tetragonal ZnRu3SiGe in I4/mmm, No. 139 was studied in HSE06, where its E_form equals -0.46 eV per atom.
Within HSE06, orthorhombic zirconium germanide (ZrGe) in Cmcm, No. 63 (remark: without LO-TO splitting) is found to have a highest-frequency Γ mode without LO–TO splitting of 257 cm-1.
Ag10InSn in C2/m (+1.5% biaxial strain in the (001) plane) was studied in PBEsol (remark: without LO-TO splitting), where its highest-frequency Γ mode without LO–TO splitting equals 168 cm-1.
trigonal MoZr2Se3Te3 in P3m1, No. 156 was studied in PBEsol+DMFT, where its largest paramagnetic-state d-shell local moment at long times equals 0.426 Bohr magnetons, its highest instantaneous on-site magnetic moment of the d electrons equals 1.961 Bohr magnetons and its quasiparticle mass enhancement 1/Z equals 1.190.
tetragonal silver zinc oxide (Ag2ZnO4) in I4_1/a, No. 88 was studied in N12, where its E_form equals -0.27 eV per atom.
Mg2LaTaO6 in C2/m was studied in PBEsol, where its E_form equals -2.87 eV per atom.
cubic Nb-Co compound Nb3Co in Fm-3m, No. 225 was studied in AM05+SOC, where its electronic DOS in a window of about ±0.2 eV centered on the Fermi energy equals 0.881 states/eV per atom.
Within PBEsol, cubic ReO3 in Pm-3m (+1% uniaxial strain along [111]) is found to have a basal-plane ρλ of 13.15 10⁻¹⁶ Ω m², a ρ × λ parallel to the c axis of 12.80 10⁻¹⁶ Ω m², a strain-induced change in total energy of 0.802 meV atom⁻¹ and a σ (uniaxial, tension positive) of 1.956 GPa.
Within PBEsol, trigonal Hg4S3Te in P3m1, No. 156 is found to have an isotropic shear modulus μ (Hill approximation) of 13.98 GPa, a VRH-averaged elastic modulus E of 38.57 GPa, an elastic modulus C11 of 72.99 GPa, an elastic modulus C12 of 46.51 GPa, an elastic modulus C13 of 38.39 GPa and an elastic modulus C33 of 85.70 GPa.
orthorhombic titanium vanadium carbide (TiV2C2) in Immm, No. 71 was studied in GAM, where its E_form equals -0.18 eV per atom.
Within LDA, ZrAl2 in P6/mmm is found to have a lowest zone-centre optic mode frequency (negative when imaginary) of 141.4 cm-1.
monoclinic Zn2CdMgSe2S2 in C2, No. 5 (-1.5% biaxial strain in the (001) plane) was studied in HSE06, where its unit-cell edge length a equals 12.68 Å, its b equals 5.623 Å, its lattice parameter c equals 5.802 Å, its mass density equals 4.374 g/cm3, its average nearest-neighbour interatomic distance equals 2.417 Å and its minimum first-shell coordination distance d_min of Se equals 2.471 Å.
hexagonal lanthanum palladium copper germanide (La2PdCuGe2) in P-6m2, No. 187 (at 6 GPa) was studied in optPBE-vdW, where its mean atomic volume equals 21.5 Å³ per atom.
ZnTe in P63mc (at 4 GPa) was studied in r2SCAN, where its lowest zone-centre optic mode frequency (negative when imaginary) equals 25.95 cm-1.
orthorhombic indium gallium aluminum arsenide (InGa3Al2As6) in Pmm2, No. 25 (on the lattice of InGa3Al2P6) was studied in TASK, where its calculated minimum direct band gap equals 1.923 eV.
TaW4 in R-3m (+2% biaxial strain in the (11-20) plane, other dimensions held) was studied in OFR2, where its electronic DOS in a window of about ±0.2 eV centered on the Fermi energy equals 0.390 states/eV per atom, its strain-induced change in total energy equals 24.80 meV atom⁻¹ and its mean in-plane stress σ∥ (positive = tensile) equals 12.27 GPa.